Computed values

| Compound | Symmetry | System | Theory | Remark | Result |
|---|---|---|---|---|---|
| Ge2Si | I41/amd | (101) surface, 7.7 Å film, hydrogen-capped | AM05 | - | ionization energy 4.38 eV |
| InSr2 | I4/mmm, no. 139 | point defect V_Sr^{0}, 27-atom cell, In-rich | AM05 | doubtful: it includes the strain energy of another functional's geometry | formation energy E_f 1.49 eV |
| Mg2BaSi2 | I4/mmm, no. 139 | (100) face, 6.9 Å film | MACE-MPA-0 (machine-learned potential) | - | surface energy γ 0.85 J m⁻² |
| CuAuSr2 | P21/m, no. 11 | point defect Hf_Sr (next to 3 Au and 4 Cu), 1 in 16 | PBEsol | - | substitution energy E_sub 1.52 eV |
| Zn3Cu2Au3 | P-62m, no. 189 | point defect Ga_Au, 1 in 9 | rev-vdW-DF2 | - | density of states within about 0.4 eV of the Fermi energy 0.280 states/eV per atom |
| Al2Cu2Ni | Cm, no. 8 | (010) face, 7.1 Å film | r2SCAN | doubtful | density of states within about 0.2 eV of the Fermi energy 0.324 states/eV per atom |
| Mo4W5Cr3V2Ta2 | I-42m, no. 121 | - | PBEsol | - | enthalpy of formation -0.01 eV/atom |
| CuWTi2 | P4/mmm, no. 123 | (110) face, 4.5 Å film | EAM (force field) | - | surface energy γ 1.74 J m⁻² |
| Al3FeMn2 | P4/mmm, no. 123 | (110) face, 6.0 Å film | SevenNet-0 (machine-learned potential) | - | surface energy γ 1.70 J m⁻² |
| HgIn4Te3 | P2/c, no. 13 | (110) face, 11.1 Å film | HISS | doubtful: it includes the strain energy of another functional's geometry | surface energy γ 0.25 J m⁻² |
| Ca2Ag | P-62m | - | r2SCAN | - | a-axis lattice constant 8.255 Å; unit cell dimension c 4.665 Å; calculated density 3.402 g/cm³; average distance from each atom to its closest neighbor 3.203 Å; min. internuclear distance 3.113 Å |
| In2SiO5 | P-1 | neutral Si vacancy (site 1 of 2), 32-atom cell | DD-r2SCANH | - | calculated largest E_g near the Fermi energy 4.749 eV; calculated energy gap between occupied and unoccupied states 4.749 eV; net μ_spin per cell 4 μ_B; largest on-site spin moment 0.935 μ_B |
| Pd2Au2Cu | C2/m | (110) surface, 10.6 Å film | HSE06 | - | calculated band-gap energy 0.00 eV |
| Cu9Ag2Ca | C2/m, no. 12 | point defect V_Cu^{0} (site 2 of 3), 36-atom cell | BEEF-vdW | - | density of states within about 0.4 eV of the Fermi energy 0.316 states/eV per atom |
| Al4RhRu3 | P4/mmm, no. 123 | point defect Sn_Al (next to 4 Rh and 4 Ru), 1 in 16 | HSE06 | - | substitution energy E_sub 1.24 eV |
| Ba3Hf2MoO9 | P-3m1 | - | PBEsol | - | density of states within about 0.4 eV of the Fermi energy 0.227 states/eV per atom; DOS spin polarization near E_F 54.57 %; largest on-site spin moment 1.040 μ_B |
| CoFe7 | Pmmm, no. 47 | point defect V_Co^{0}, 32-atom cell, Co-rich | r2SCAN+rVV10 | doubtful: it includes the strain energy of another functional's geometry | formation energy E_f 2.66 eV |
| RhMn3 | - | (111)-oriented film, about 8 Å thick, with Ir for the outermost Mn | HSEsol | - | E_vac − E_F 5.30 eV |
| Ag5Se2S | Imm2, no. 44 | - | v2-sregTM | - | density of states within about 0.2 eV of the Fermi energy 0.510 states/eV per atom |
| CuSrO4 | P-1, no. 2 | - | PBEsol | doubtful: it relaxed to a cell whose proportions differ from the given one's by over 8% | hole conductivity effective mass (directional harmonic mean) 3.004 m0 |
| RbSrCl2Br | P4/mbm | (100) surface, 7.6 Å film | GW (G0W0 from r2SCAN) | doubtful | calculated band-gap energy 7.96 eV |
| CuIrBa | C2/m, no. 12 | point defect La_Ba, 1 in 12 | r2SCAN+SOC | doubtful: it includes the strain energy of another functional's geometry | substitution energy E_sub -0.72 eV |
| OsLi3O4 | C2/m, no. 12 | (010) face, 4.3 Å film | PBEsol | not the ground state | density of states within about 0.2 eV of the Fermi energy 0.338 states/eV per atom; DOS spin polarization near E_F 81.81 %; largest on-site spin moment 1.109 μ_B |
| NpSe | Fm-3m | (110) surface, 6.0 Å film | MACE-MPA-0 (machine-learned potential) | - | surface energy γ 1.06 J m⁻² |